Calculated properties

r2SCAN gives Nd2CoGe2 (neodymium cobalt germanide) in C2/m a bulk modulus of 70 GPa.

r2SCAN gives PrHF10B2 in P21/m an elastic stiffness constant C46 of 9.9 GPa.

HSE06 gives V2Zn3Si4O14 in C2/c a calculated direct band gap of 3.12 eV.

r²SCAN+rVV10 predicts that BiSc6Te5 (bismuth scandium telluride) in C2/m has a L* of 57, a CIELAB a* (+ red, − green) of 2, a CIELAB b* (+ yellow, − blue) of -9 and a C* of 10.

r2SCAN gives intermetallic La4CoCu3 in Pmm2 a principal EFG component V_zz at the Co site of 5.58 ×10²¹ V/m², a Co quadrupolar asymmetry parameter η_Q of 0.30, a Co quadrupolar coupling magnitude of 56.6 MHz and a highest-frequency Co NQR line of 12.0 MHz.

r²SCAN+U+rVV10 predicts that NaMnBr3 (sodium manganese bromide) in R-3 has an average QTAIM atomic volume of Na of 9.5 Å^3, an average QTAIM atomic volume of Mn of 12.3 Å^3 and an average QTAIM atomic volume of Br of 37.7 Å^3.

r²SCAN+rVV10 shifted to the HSE06 gap predicts that C11H13N3O8 in P-1 has a principal index of refraction at λ = 589 nm with vibration direction 24° from c of 1.50, a RI at 589 nm (vibration direction 55° from a) of 1.73 and a 589 nm refractive index along an indicatrix axis inclined at 40° to b of 1.79.

r2SCAN gives intermetallic BaYMg4 in F-43m a modulus of rigidity of 20.6 GPa, a modulus of elasticity in tension of 50.9 GPa, a Poisson ratio (ν) of 0.23, a density ρ of 3.04 g/cm3, a bulk modulus −V(∂P/∂V) of 31.9 GPa and an elastic anisotropy (universal index) of 0.31.

r²SCAN+rVV10 gives Rb2AuInBr6 (rubidium gold indium bromide) in P1 an average volume per atom of 33.0 Å³ per atom.

r2SCAN predicts that Rh5Mg2B2As in P4/mbm has an optical absorption per unit volume of a small spherical particle in water between 400 and 700 nm of 14 μm²/μm³ and an optical absorption per unit volume of a small spherical particle in water between 700 and 1350 nm of 5.4 μm²/μm³.

r²SCAN with spin–orbit coupling gives Ca2K2Ge2O7 in P-31m a r2SCAN band gap with spin-orbit coupling of 4.55 eV.

r2SCAN predicts that intermetallic Y2ZrCu in P4/mmm has an absorptive part of the interband relative permittivity at 0.5 eV of 57, an absorptive part of the interband relative permittivity at 0.75 eV of 49, an absorptive part of the interband relative permittivity at 1 eV of 42, an absorptive part of the interband relative permittivity at 1.25 eV of 37, an absorptive part of the interband relative permittivity at 1.5 eV of 25 and an absorptive part of the interband relative permittivity at 2 eV of 19.

r2SCAN gives Ba2Pd6CuP (barium palladium copper phosphide) in R-3m an absorptive part of the interband relative permittivity at 0.5 eV of 46, an absorptive part of the interband relative permittivity at 0.75 eV of 30, an absorptive part of the interband relative permittivity at 1 eV of 33, an absorptive part of the interband relative permittivity at 1.25 eV of 34, an absorptive part of the interband relative permittivity at 1.5 eV of 24 and an absorptive part of the interband relative permittivity at 2 eV of 12.

r2SCAN gives intermetallic MgRh2Ga in P4/mmm a Re(ε) at 633 nm of -1.7 and an imaginary relative permittivity (2nk) at 633 nm of 16.

r²SCAN+U predicts that NiTl2GeO6 in C2/m has a calculated E_g of 0.60 eV.

r²SCAN+rVV10 predicts that K5OBr2Cl in Immm has a formation enthalpy of -1.75 eV atom⁻¹.

r²SCAN+rVV10 gives Na3Ca3AlAs4 (sodium calcium aluminum arsenide) in P63mc a Pugh's ratio B/G of 1.74, a longitudinal wave speed c_L of 4.83 km/s, a speed of sound (transverse waves) of 2.76 km/s, an average sound velocity of 3.07 km/s, a Debye temperature θ_D of 313 K and a minimum lattice thermal conductivity of 0.68 W/m·K.

r2SCAN gives Ag4Au4Ge in I4/mmm a formation enthalpy of 0.02 eV atom⁻¹.

r2SCAN predicts that Sc2PtSn in P21/m has a worst-axis resistivity scaling figure of merit ρ_0 × λ of 91.8 ×10⁻¹⁶ Ω m².

r2SCAN gives intermetallic ScMgRhGa in F-43m an average QTAIM atomic volume of Sc of 10.8 Å^3, an average QTAIM atomic volume of Mg of 5.6 Å^3, an average QTAIM atomic volume of Rh of 27.4 Å^3 and an average QTAIM atomic volume of Ga of 23.2 Å^3.

r2SCAN predicts that Ti3FeAl3Si2 (titanium iron aluminum silicide) in P-62m has a principal EFG component V_zz at the Ti site of -2.22 ×10²¹ V/m², a Ti quadrupolar asymmetry parameter η_Q of 0.47, a Ti quadrupolar coupling magnitude of 13.3 MHz, a highest-frequency Ti NQR line of 2.78 MHz, a principal EFG component V_zz at the Fe site of -0.15 ×10²¹ V/m² and a Fe quadrupolar asymmetry parameter η_Q of 0.00.

r2SCAN gives Ni2Ba2Sb2N in C2/m an elastic stiffness constant C44 of 27.5 GPa, an elastic stiffness constant C55 of 23.6 GPa, an elastic stiffness constant C66 of 28.5 GPa, an elastic stiffness constant C15 of -4.0 GPa, an elastic stiffness constant C25 of 9.4 GPa and an elastic stiffness constant C35 of 3.9 GPa.

r2SCAN predicts that intermetallic MgZn6Al2 in Immm has a reflectivity (450 nm) of 82 %, a reflectivity (550 nm) of 82 %, a reflectivity (633 nm) of 83 % and a reflectivity (650 nm) of 83 %.

r2SCAN predicts that intermetallic TiGa2Al in I-4m2 has an average volume per atom of 15.5 Å³ per atom.